Be8Fe4Sc [I4/mmm] | PBE | volume per atom 10.3 Å³ per atom
AgCsF6 [R-3] | r2SCAN | volume per atom 17.6 Å³ per atom
Li5PSe4Cl2 [Amm2] | r2SCAN | volume per atom 20.7 Å³ per atom
H3V8 [I-4m2] | r2SCAN | volume per atom 10.4 Å³ per atom